DFT results

We ran ωB97M-V/SMD//B3LYP-D4 on the first transition state in the aqueous cleavage of the Si-Si bond of SiH2(SiH3)-SiH3 (a cluster model of silicon) by NH3 (3 further explicit waters, etchant at 1 mol/L, direct path with no adduct; at this point: Si-N forms and Si-Si breaks) and found that its Si-Si Wiberg bond order (bond to the leaving group) is 0.23, its intrinsic atomic orbital charge on the central Si is 0.66 e, its intrinsic atomic orbital charge on the leaving Si is -0.21 e and its Si-N Wiberg bond order (forming bond) is 0.64.

When the reaction [C4H4N]* + Ru(tmm)(CO)3 → [C4H4N]Ru(tmm)(CO)2* + CO (Ru(tmm)(CO)3 = tricarbonyl(trimethylenemethane)ruthenium) at a full inhibitor layer of pyrrole (bound by pyrrole → C4H4N* + ½ H2; 3.9 per nm²), less one molecule per cell, on bare TiN(100) (1.78 nm² cell, gas at 10 Pa) is calculated with transition-state theory on r2SCAN+rVV10 (remark: not checked against measurements; an unconfirmed saddle; with estimated vibrations), the log10 of the net rate per site in s⁻¹, ignoring competing reactions (150 °C) is -7.4, the log10 of the net rate per site in s⁻¹, ignoring competing reactions (250 °C) is -5.5 and the log10 of the net rate per site in s⁻¹, ignoring competing reactions (350 °C) is -4.7.

We ran dielectric-dependent range-separated hybrid r2SCAN on substitutional Ag on the Pt site in freestanding 1T-PtS2 monolayer (remark: such values missed their lab check) and found that its transition level above valence band (+1/0) is 0.64 eV, its transition level below conduction band (+1/0) is 2.52 eV, its transition level relative to the vacuum level (+1/0) is -6.63 eV, its transition level above valence band (0/-1) is 1.90 eV, its transition level below conduction band (0/-1) is 1.26 eV and its transition level relative to the vacuum level (0/-1) is -5.36 eV.

When Cl on O's site in amorphous InGaZnO4 (cooled at 270 K/ps) (at an O site originally bonded to Ga at 1.82 Å, In at 2.14 Å, In at 2.32 Å) is calculated with HSE06 (remark: a learned potential made the glass; not checked against measurements; one site in one model; includes a lasting rearrangement of the glass), the reaction energy of filling the O vacancy (negative if favourable) (from ½Cl2, charge 0 when empty and +1 when filled, Fermi level at the conduction band minimum) is -1.63 eV and the reaction energy of filling the O vacancy (negative if favourable) (from ½Cl2, charge +2 when empty and +1 when filled, Fermi level at the conduction band minimum) is -1.53 eV.

When polar orthorhombic (Pca21) HfO2 with Ca on 3.12% of the cation sites and compensating vacancies on 1.56% of the O sites ((111) film at +1% biaxial strain, one quasi-random Hf31CaO63 cell, uniform polarization reversal through the tetragonal structure) is calculated with r2SCAN+rVV10 (remark: the tetragonal structure is no minimum here, so the path may pass by others), the mean travel of the anions relative to the cations is 0.518 Å and the effective charge of an anion over its travel is -1.95 e.

We ran r2SCAN+rVV10//rev-vdW-DF2 on the dissociation of adsorbed H2 into 2 H adatoms on Ru(0001) with CH2CHCHCH2 preadsorbed at 2.0 nm⁻² (slab area 1.02 × 10⁻¹⁴ cm² per cell) (remark: the same calculation in rev-vdW-DF2 missed its lab check on clean surfaces' barriers) and found that its reverse activation barrier from the separately adsorbed products is 0.80 eV, its energy of the transition state relative to the gas-phase reactant is -0.51 eV and its energy of the transition state less that on the clean surface, both relative to the gas is 0.16 eV.

When the reaction SbH3(g) → SbH2* + H* (dissociative adsorption) at facing atoms of two dimer rows (bare Si and bare Si) on clean 2×1-reconstructed Si(001) (simulation box cross-sectional area: 2.36 nm2) is calculated with r2SCAN+rVV10 (remark: its k-points omit Γ, so the gap may be too wide), the highest occupied level of the slab (before the step, relative to vacuum) is -5.35 eV and the lowest unoccupied level of the slab (before the step, relative to vacuum) is -4.77 eV.

We ran r2SCAN on Mn substituting for Sc at the Σ5 (310)[001] symmetric tilt grain boundary in L12 Al3Sc (substituting for Sc 2.2 Å from the boundary plane, one solute atom per 1.06 nm²) (remark: not checked against measurements) and found that its segregation energy from a substitutional site in bulk Al3Sc (negative if bound) is -0.29 eV.

When the gas-phase ion-pair formation e⁻ + TiCl2(NEt2) → TiCl(NEt2)⁺ + Cl⁻ + e⁻ is calculated with B2GP-PLYP-D3(BJ)//ωB97X-D3(BJ) (remark: not checked against measurements), the thermochemical threshold energy at 0 K is 7.55 eV.

When a vacant O site near the interface of the Hf0.5Zr0.5O2/SiO2 stack on the (001) face of Si (2.3 Å into the amorphous SiO2 from interface 3, the second interface of SiO2 with Hf0.5Zr0.5O2, at a site bonded to 2 Si, Fermi level at the VBM of Si, against O2 molecules) is calculated with r2SCAN (remark: one site in one model; not checked against measurements), the formation energy (charge 0) is 5.80 eV.

When an In atom (bonded to 6 O at 2.07 to 2.35 Å) in amorphous In-Ga oxide (In:Ga = 3:1) (defect-free, quenched sample 4) is calculated with r2SCAN (remark: such values missed their lab check, which had only other elements; a learned potential made the glass), the quadrupole coupling C_Q of ¹¹⁵In is 68 MHz and the field-gradient asymmetry η is 0.84.

We ran optB88-vdW//rev-vdW-DF2 on Ir(CH2CHCH2)3* on Ir(111) (remark: the same calculation in rev-vdW-DF2 missed its lab check) and found that its adsorption energy (negative if bound) is -1.41 eV and its formation energy (against Ir(s), CH4(g) and H2(g)) is 9.28 eV.

When the aqueous equilibrium [Ge(HO2)(OH)4]⁻ + H2O ⇌ [Ge(HO2)(OH)5]²⁻ + H⁺ (ligand, in any protonation state: peroxide) is calculated with DLPNO-CCSD(T)/CBS//B3LYP-D4 plus ωB97M-V/SMD solvation with no outer waters and a literature proton hydration energy (remark: the same calculation in ωB97M-V/SMD missed its lab check; the method's mean absolute error on like measurements is 4.4 log units), the pKa at 25 °C is 22.0.

When half-Heusler BiNiMg is calculated with RPBE (remark: not checked against measurements), the ballistic conductance per area (across the (001) plane) is 0.594 ×10¹⁵ S/m², the ballistic conductance per area (across the (110) plane) is 0.594 ×10¹⁵ S/m², the ballistic conductance per area (across the (111) plane) is 0.616 ×10¹⁵ S/m² and the ballistic conductance per area (mean over all planes) is 0.602 ×10¹⁵ S/m².

When wurtzite-type Al0.75Sc0.25N with gallium substituted on 8.33% of the cation sites ((0001) film, +1% epitaxial strain, one Al32Sc12Ga4N48 SQS supercell, single-domain state) is calculated with LDA (remark: the same calculation in r2SCAN+rVV10 missed its lab check), the piezoelectric constant d33,f of a clamped film (along its normal) is 12.60 pm/V.

We ran transition-state theory on rev-vdW-DF2//r2SCAN+rVV10 on the reaction HfCp2Cl2 → Hf(C5H5)Cl2* + C5H5* (HfCp2Cl2 = dichlorobis(cyclopentadienyl)hafnium) on Cu (111), bare (0.88 nm² surface unit cell, gas-phase pressure of 10 Pa) (remark: this method missed its lab check on sticking probabilities; a higher saddle may lie on the way; crowded by its periodic images; the saddle covers only part of the step) and found that its Arrhenius activation energy of the reaction from the adsorbed state (250 °C) is 1.05 eV, its log10 of the rate constant of the reaction from the adsorbed state in s⁻¹ (250 °C) is 2.3, its log10 of the reverse rate constant in s⁻¹ (250 °C) is 2.9 and its log10 of the forward rate per site in s⁻¹, ignoring the reverse reaction (250 °C) is -4.5.